Ga5AlPNAs4 in Cm; AM05 (remark: doubtful: it includes the strain energy of another functional's geometry); mixing enthalpy with respect to Cm Ga5AlN2As4 and Cm Ga5AlP2As4: 22.04 meV per atom